DFT results

Formula  System  Functional  Result
gaseous Hf(cyclo[NSiH2NHSiH2])I3  -  ωB97X-D3(BJ)  electric dipole moment 3.25 D
gaseous 4-NCC6H4NH2  name: 4-aminobenzonitrile  ωB97M-V without VV10//ωB97X-D3(BJ)  electric dipole moment 6.67 D; mean static electronic polarisability 14.9 Å^3
isolated neutral Cl–Se atom pair  lowest electronic state found, positive when Se carries the partial positive charge  scalar-relativistic r2SCAN  electric dipole moment at an internuclear distance of 1.1 Å -1.37 D; electric dipole moment at an internuclear distance of 1.2 Å -1.43 D; electric dipole moment at an internuclear distance of 1.3 Å -1.41 D; electric dipole moment at an internuclear distance of 1.4 Å -1.32 D; electric dipole moment at an internuclear distance of 1.5 Å -1.18 D; electric dipole moment at an internuclear distance of 1.6 Å -0.97 D
isolated neutral Ar–K atom pair  lowest electronic state found, positive when K carries the partial positive charge  scalar-relativistic r2SCAN  electric dipole moment at an internuclear distance of 1.6 Å 0.22 D; electric dipole moment at an internuclear distance of 1.8 Å -0.47 D; electric dipole moment at an internuclear distance of 2 Å -1.21 D; electric dipole moment at an internuclear distance of 2.2 Å -1.74 D; electric dipole moment at an internuclear distance of 2.4 Å -2.06 D; electric dipole moment at an internuclear distance of 2.6 Å -2.18 D
gaseous MoF6  -  PBE0-D3(BJ)  μ 0.00 D; HOMO energy -12.72 eV; theoretical E_LUMO − E_HOMO 7.16 eV; zero-point correction 38.1 kJ/mol; standard absolute entropy, 298 K 349 J/(mol K)
gaseous Se(nPr)Cl  -  PBE0-D3(BJ)  molecular dipole moment 2.41 D; HOMO level -6.47 eV; theoretical ΔE_HOMO-LUMO 4.59 eV; ZPE correction to the electronic energy 251.0 kJ/mol; S⦵(298 K) 363 J/(mol K); harmonic wavenumber of the most intense infrared absorption 3043 cm⁻¹
gaseous Ru(C6H8)(C6H6) (C6H8 has SMILES C1=CCCC=C1)  from the crystal with space group P212121, 4 formula units per primitive cell  rev-vdW-DF2  electric dipole moment 1.39 D; smallest harmonic vibrational wavenumber ν̃_min 11 cm⁻¹; average Ru-C bond distance 2.197 Å
gaseous GaC9H23N2, the monomer of Ga2(tBu)4(CH5N2)2 (CH5N2 has SMILES CN[NH-])  from the crystal with space group P21/c, 4 formula units per primitive cell  rev-vdW-DF2  electric dipole moment 1.33 D
gaseous WCl5(OiPr)  -  PBE0-D3(BJ)  molecular dipole moment 4.92 D; HOMO level -8.62 eV; theoretical ΔE_HOMO-LUMO 3.96 eV; ZPE correction to the electronic energy 276.6 kJ/mol; S⦵(298 K) 528 J/(mol K); harmonic wavenumber of the most intense infrared absorption 1037 cm⁻¹
isolated neutral Na–V atom pair  lowest electronic state found, positive when V carries the partial positive charge  scalar-relativistic r2SCAN  electric dipole moment at an internuclear distance of 0.45 Å 2.66 D; electric dipole moment at an internuclear distance of 0.5 Å 2.75 D; electric dipole moment at an internuclear distance of 0.6 Å 2.57 D; electric dipole moment at an internuclear distance of 0.7 Å 1.87 D; electric dipole moment at an internuclear distance of 0.8 Å 0.92 D; electric dipole moment at an internuclear distance of 0.9 Å -0.49 D
gaseous IrH(SiH3)Cl(CO)3  -  ωB97X-D3(BJ)  electric dipole moment 4.16 D
gaseous InMeEt  name: ethyl(methyl)indium  ωB97M-V without VV10//ωB97X-D3(BJ)  electric dipole moment 0.31 D
an isolated pair of neutral K and Fe atoms  lowest electronic state found, positive if the Fe end is positive  scalar-relativistic r2SCAN  electric dipole moment at an internuclear distance of 0.2 Å 1.53 D; electric dipole moment at an internuclear distance of 0.25 Å 1.36 D; electric dipole moment at an internuclear distance of 0.3 Å -3.80 D; electric dipole moment at an internuclear distance of 0.35 Å -3.28 D; electric dipole moment at an internuclear distance of 0.4 Å -3.24 D; electric dipole moment at an internuclear distance of 0.45 Å -3.17 D
gaseous SeH(iPr)  name: hydrido(isopropyl)selenium  ωB97M-V without VV10//ωB97X-D3(BJ)  electric dipole moment 1.58 D
gaseous GeEtCl2  name: dichloro(ethyl)germanium  ωB97M-V without VV10//ωB97X-D3(BJ)  electric dipole moment 2.98 D
gaseous BCl2NHN(CH3)2  -  ωB97X-D3(BJ)  electric dipole moment 3.67 D